| formula | space group | functional | remark | result |
|---|---|---|---|---|
| WReFe2Pt4 | P4/mmm | DFT-r2SCAN | - | maximum magnetic moment on an individual atom 3.06 μ_B; saturation magnetization 0.00 T; abs(P(E$_F$)) 0.00 %; ferromagnetic stabilization energy relative to the lowest competing magnetic order -16 meV per magnetic atom |
| CaFeIn3O4 | Pmmn | DFT-r2SCAN | the magnetic order is undecided | maximum magnetic moment on an individual atom 2.86 μ_B; saturation magnetization 0.23 T; abs(P(E$_F$)) 11 %; ferromagnetic stabilization energy relative to the lowest competing magnetic order 0.0 meV per magnetic atom |
| Fe$_2$UO$_6$ | P$\bar{3}$1m | r2SCAN+U | - | maximum magnetic moment on an individual atom 3.98 μ_B; saturation magnetization 0.00 T; ferromagnetic stabilization energy relative to the lowest competing magnetic order -11 meV per magnetic atom |
| CoTa$_2$O$_7$ | P$\bar{1}$ | HSE06+D3 | - | maximum magnetic moment on an individual atom 2.63 μ_B; saturation magnetization 0.00 T |
| CrHfF$_6$ | I4/mmm | DFT-r2SCAN | - | maximum magnetic moment on an individual atom 3.15 μ_B; saturation magnetization 0.00 T; ferromagnetic stabilization energy relative to the lowest competing magnetic order -1 meV per magnetic atom |
| BaTmFe2O5 | Pmma | r2SCAN+U | 4f moments left out | maximum magnetic moment on an individual atom 3.74 μ_B; saturation magnetization 0.00 T; ferromagnetic stabilization energy relative to the lowest competing magnetic order -176 meV per magnetic atom |
| Cr$_2$Mo$_2$Te$_5$ | P$\bar{1}$ | r2SCAN+rVV10 | the magnetic order is undecided | maximum magnetic moment on an individual atom 3.69 μ_B; saturation magnetization 0.38 T; abs(P(E$_F$)) 41 %; ferromagnetic stabilization energy relative to the lowest competing magnetic order 0.0 meV per magnetic atom |
| AgFeO(SeO$_3$) | P2$_1$/c | r2SCAN+U+rVV10 | - | maximum magnetic moment on an individual atom 3.90 μ_B; saturation magnetization 0.00 T; ferromagnetic stabilization energy relative to the lowest competing magnetic order -97 meV per magnetic atom |
| Gd$_2$SnO$_4$ | Immm | r2SCAN+rVV10 | - | maximum magnetic moment on an individual atom 6.85 μ_B; saturation magnetization 0.00 T; ferromagnetic stabilization energy relative to the lowest competing magnetic order -3 meV per magnetic atom |
| MnFe$_3$O$_2$(PO$_4$)$_2$ | P$\bar{1}$ | r2SCAN+U | - | maximum magnetic moment on an individual atom 4.14 μ_B; saturation magnetization 0.00 T; ferromagnetic stabilization energy relative to the lowest competing magnetic order -68 meV per magnetic atom |
| Ti5Te6 | R-3 | r2SCAN+rVV10 | the magnetic order is undecided | maximum magnetic moment on an individual atom 1.10 μ_B; saturation magnetization 0.17 T; abs(P(E$_F$)) 11 % |
| Zn7Fe22O40 | Cm | r2SCAN+U | - | maximum magnetic moment on an individual atom 4.00 μ_B; saturation magnetization 0.47 T; ferromagnetic stabilization energy relative to the lowest competing magnetic order -102 meV per magnetic atom |
| CoTi$_2$WN$_5$ | C2/m | DFT-r2SCAN | - | maximum magnetic moment on an individual atom 1.90 μ_B; saturation magnetization 0.00 T; abs(P(E$_F$)) 0.00 %; ferromagnetic stabilization energy relative to the lowest competing magnetic order -21 meV per magnetic atom |
| AlVO(BO$_3$) | P2$_1$/c | r2SCAN+U | - | maximum magnetic moment on an individual atom 2.16 μ_B; saturation magnetization 0.00 T; ferromagnetic stabilization energy relative to the lowest competing magnetic order -101 meV per magnetic atom |
| K$_2$SrTc$_2$O$_5$F$_2$ | P4/nmm | DFT-r2SCAN | - | maximum magnetic moment on an individual atom 1.43 μ_B; saturation magnetization 0.00 T; ferromagnetic stabilization energy relative to the lowest competing magnetic order -360 meV per magnetic atom |
| Co$_3$In | Cmcm | DFT-r2SCAN | the magnetic order is undecided | maximum magnetic moment on an individual atom 1.95 μ_B; saturation magnetization 0.00 T; abs(P(E$_F$)) 0.00 %; ferromagnetic stabilization energy relative to the lowest competing magnetic order -1 meV per magnetic atom |